First-principles data

compound; symmetry; method; result
CePu2H8; Immm, No. 71; DFT-r2SCAN; "occupation n_5f per Pu atom 5.5; centre of gravity of the occupied Pu 5f states with respect to the Fermi energy -1.23 eV; occupation n_1s per H atom 1.0; centre of gravity of the occupied H 1s states with respect to the Fermi energy -4.76 eV"
CrMnFeGe; I-4m2; DFT-r2SCAN; "occupation n_3d per Cr atom 5.0; centre of gravity of the occupied Cr 3d states with respect to the Fermi energy -2.46 eV; occupation n_3d per Mn atom 5.7; centre of gravity of the occupied Mn 3d states with respect to the Fermi energy -2.92 eV; occupation n_3d per Fe atom 6.7; centre of gravity of the occupied Fe 3d states with respect to the Fermi energy -2.93 eV"
K3NpPu3S8; R-3m, No. 166; r2SCAN+rVV10; "occupation n_3p per K atom 6.0; VBM-referenced center of mass of the occupied K 3p partial DOS -14.10 eV; occupation n_6d per Np atom 2.3; occupation n_5f per Np atom 3.9; VBM-referenced center of mass of the occupied Np 5f partial DOS -1.41 eV; occupation n_6d per Pu atom 2.0"
Rb2AmO3; C2/m, No. 12; DFT-r2SCAN; "occupation n_4p per Rb atom 5.9; VBM-referenced center of mass of the occupied Rb 4p partial DOS -11.16 eV; occupation n_6d per Am atom 1.4; VBM-referenced center of mass of the occupied Am 6d partial DOS -3.22 eV; occupation n_5f per Am atom 5.9; VBM-referenced center of mass of the occupied Am 5f partial DOS -1.32 eV"
K3Sc2NpSe6; C2/m, No. 12; r2SCAN+rVV10; "occupation n_3p per K atom 6.0; VBM-referenced center of mass of the occupied K 3p partial DOS -14.48 eV; occupation n_3d per Sc atom 1.6; occupation n_6d per Np atom 2.0; occupation n_5f per Np atom 4.2; VBM-referenced center of mass of the occupied Np 5f partial DOS -0.45 eV"
Y2ScZn; P4mm, No. 99; DFT-r2SCAN; "occupation n_4d per Y atom 2.2; centre of gravity of the occupied Y 4d states with respect to the Fermi energy -1.07 eV; occupation n_3d per Sc atom 1.9; centre of gravity of the occupied Sc 3d states with respect to the Fermi energy -1.11 eV; occupation n_3d per Zn atom 9.9; centre of gravity of the occupied Zn 3d states with respect to the Fermi energy -7.19 eV"
NaTl3Pu2Se6; C2/m; r2SCAN+rVV10; "occupation n_6s per Tl atom 1.9; VBM-referenced center of mass of the occupied Tl 6s partial DOS -4.17 eV; occupation n_6p per Tl atom 0.9; occupation n_6d per Pu atom 2.4; occupation n_5f per Pu atom 5.1; VBM-referenced center of mass of the occupied Pu 5f partial DOS -1.37 eV"
EuHfGe2O7; C2; DFT-r2SCAN; occupation n_4f per Eu atom 6.9
ordered K0.5Na0.5O2; P2/c, No. 13; DFT-r2SCAN; "occupation n_3p per K atom 6.0; VBM-referenced center of mass of the occupied K 3p partial DOS -12.97 eV; occupation n_2p per O atom 4.2; VBM-referenced center of mass of the occupied O 2p partial DOS -4.38 eV"
BaLa2Pt; R3m; DFT-r2SCAN; "occupation n_5p per Ba atom 6.0; centre of gravity of the occupied Ba 5p states with respect to the Fermi energy -14.53 eV; occupation n_5d per La atom 2.1; centre of gravity of the occupied La 5d states with respect to the Fermi energy -1.96 eV; occupation n_4f per La atom 0.1; centre of gravity of the occupied La 4f states with respect to the Fermi energy -2.52 eV"
Ca5MoN5; Pbcm; DFT-r2SCAN; "occupation n_4d per Mo atom 3.9; VBM-referenced center of mass of the occupied Mo 4d partial DOS -5.67 eV; occupation n_2p per N atom 4.5; VBM-referenced center of mass of the occupied N 2p partial DOS -3.78 eV"
RbCuUS3; Cmcm, No. 63; DFT-r2SCAN; "occupation n_4p per Rb atom 6.0; centre of gravity of the occupied Rb 4p states with respect to the Fermi energy -11.76 eV; occupation n_3d per Cu atom 9.7; centre of gravity of the occupied Cu 3d states with respect to the Fermi energy -2.81 eV; occupation n_6d per U atom 2.5; occupation n_5f per U atom 2.9"